Computed values

[harmonic transition-state theory on RPBE//rev-vdW-DF2] the reaction H2O2* → 2 OH* on Rh(111) precovered with 1.9 (EtCp) per nm², 1.57 nm² cell (remark: any barrier to entering the layer is left out): log10 of the reaction probability per collision from the gas (300 °C, if the layer doesn't block it) = -3.7
[DFT-HSE06] Pt adatom defect on a suspended 1T-ZrSe₂ monolayer (remark: not checked against measurements): binding energy of the free neutral atom to the sheet (positive if bound) = 4.26 eV
[DFT (LDA)] zinc blende AlN with Mg on 12.5% of the cation sites and Zr on 12.5% of the cation sites, stress-free, one quasi-random Al36Mg6Zr6N48 cell (remark: not checked against measurements): energy relative to the wurtzite phase = 113.3 meV per formula unit
[HSE06//r2SCAN+rVV10] GaN(10-10) (one NH₂ per top Ga, one H per top N) after HF adsorption of 6.1 nm⁻², 0.99 nm² cell: shift of the vacuum level from the unmodified surface (against the potential deep in the slab) = 0.30 eV
[HSE06 on r2SCAN geometries] Si in Fd-3m, Nb on Si's site at the perfect screw dislocation, Burgers vector 1/2⟨110⟩, line along ⟨110⟩, core structure: glide set, reconstructed with a double period, one defect per 15.4 Å of line (remark: the same calculation in r2SCAN missed its lab check): binding energy to the dislocation (positive if they attract, Fermi level 0.22 eV above the valence band) = 1.58 eV, binding energy to the dislocation (positive if they attract, Fermi level 0.95 eV above the valence band) = 1.48 eV
[RPBE//r2SCAN+rVV10] Ge(111) with a single hydrogen atom chemisorbed on each first-layer germanium atom, etch step (*Ge)3GeH + Br(g) → (*Ge)3Ge• + HBr(g) (Br• taking H), 1.25 nm² cell (remark: not checked against measurements; without the halogen atom's spin-orbit coupling): reaction energy (from the separated reactants to the separated products) = -0.91 eV, reaction energy (from the separated reactants to the adsorbed products, before desorption) = -0.94 eV
[r2SCAN+rVV10] orthorhombic antipolar Hf₀.₅Zr₀.₅O₂ (space group No. 61, Pbca) containing holmium on 6.25% of its cation sites and charge-balancing oxygen vacancies on 1.56% of its O sites, stress-free, one quasi-random Hf15Zr15Ho2O63 cell (remark: not checked against measurements): energy relative to the polar Pca21 phase = -12.9 meV per formula unit
[r2SCAN ΔSCF on r2SCAN+rVV10 geometries] clean, symmetrically dimerized (2×1) diamond(100) surface, surface C atom (bonded to H and 3 C; 0.1 Å above the adsorbate-free surface's top heavy atom) beside reacted acetylacetone (enol) (split into C5H7O2 (on C) and H (on C)), coverage 0.99 per nm² (remark: other products may be lower): core-level C 1s binding energy (from the vacuum level of the adsorbate-free surface, calibrated to one measured line) = 290.18 eV, core-level C 1s binding-energy shift (relative to the substrate's own line) = -0.78 eV, initial-state part of the C 1s shift (relative to the substrate's own line) = -0.97 eV, final-state (screening) part of the C 1s shift (relative to the substrate's own line) = 0.19 eV
[ωB97M-V/SMD//B3LYP-D4] the first transition state in the aqueous cleavage of the Si-Si bond of Si(OH)3-Si(SiH3)(GeH3)2 (a cluster model of SiGe) by HF, 3 further explicit waters, etchant at 1 mol/L, associative path; at this point: Si-F forms and H transfer: Si-Si Wiberg bond order (bond to the leaving group) = 0.86, intrinsic atomic orbital charge on the central Si = 1.58 e, intrinsic atomic orbital charge on the leaving Si = -0.17 e, Si-F Wiberg bond order (forming bond) = 0.21
[ωB97X-D3(BJ)] TS of the protolysis WCl₂F₃(g) + HF(g) → WClF₄(g) + HCl(g), doublet path: H-Cl distance (forming bond) = 1.49 Å, H-Cl Mayer bond order (forming bond) = 0.59
[rev-vdW-DF2//r2SCAN+rVV10] (010) surface of YF₃ with one extra YF₃ unit, reaction Y(CH3)2* + F* + CH4(g) → Y(CH3)3* + HF(g) at the added Y atom (originally bonded to 6 F), 1.66 nm² cell (remark: not checked against measurements): reaction energy of the ligand's uptake = 3.16 eV
[LAK on r2SCAN geometries] amorphous In-Ga-Zn oxide (In:Ga:Zn = 2:1:3), Zn atom (bonded to 4 O; 3.23 Å from the defect) at an O vacancy holding one H (charge -1; as H on metal; the missing O was bonded to 1 In and 2 Zn; nearest metals Zn at 1.2 Å, In at 1.8 Å, Zn at 2.0 Å, Zn at 3.2 Å and Zn at 3.3 Å) (remark: such values missed their lab check; a learned potential made the glass; it may ionize in a larger cell; metals trap two of the electrons, and in HSE06 such forms are almost never as stable as charge +1; the sign means little, as η is near 1): quadrupole coupling C_Q of ⁶⁷Zn = 10.9 MHz